Computed values

[r2SCAN+rVV10] monoclinic WHfS₂Se₂ in Pm, #6, in the WMoS₂Se₂ lattice: density of electronic states g(E) within roughly 0.4 eV on either side of the Fermi level = 0.458 states/eV per atom
[DFT (PBEsol)] rhombohedral CuRh₂N₂Cl₂ in R3m, #160, +1.5% biaxial strain parallel to (112̄0): density of electronic states g(E) within roughly 0.4 eV on either side of the Fermi level = 0.449 states/eV per atom, E_strained − E_unstrained = 3.746 meV/atom, avg. in-plane stress (+ = tension) = 2.951 GPa
[optB88-vdW] orthorhombic HfNb₃O₈ in Immm, #71, at 3 GPa: density of electronic states g(E) within roughly 0.4 eV on either side of the Fermi level = 0.545 states/eV per atom
[DFT (PBE)] tetragonal ScTiN₂ in P4mm, #99: density of electronic states g(E) within roughly 0.4 eV on either side of the Fermi level = 0.294 states/eV per atom, energy relative to the P4/mmm ordering with 22% unlike pairs = -0.178 meV/atom